Q: What does r²SCAN+U give for Mn2CrO4 in C2/c?
A: The mass density is 4.88 g/cm^3 and the energy relative to competing phases is 8 meV atom⁻¹.

Task: estimate the HSE06 result for CsTaI6 in R-3m.
Answer: computed electronic band gap 1.52 eV

Q: What does PBE give for manganese(II) selenide in Cmcm?
A: The magnetic moment per atom is 0.00 μ_B/atom.

Task: estimate the PBE result for palladium(II) oxychloride in I4₁/amd.
Answer: magnetic moment per atom 0.00 μ_B/atom

Q: What does HSE06 give for LuHfO₃F in P2₁?
A: The computed electronic band gap is 6.19 eV.

Task: estimate the r²SCAN+U+rVV10 result for Sr₂NiO₂Br₂ in I4/mmm.
Answer: atomic volume 19.2 Å3/atom

Q: What does r²SCAN give for NaAg₂TiS₄ in P4̄2m?
A: The heat of formation is -0.79 eV/atom.

Task: estimate the r²SCAN+rVV10 result for Be13Al in Fm-3c.
Answer: computed electronic band gap 0.00 eV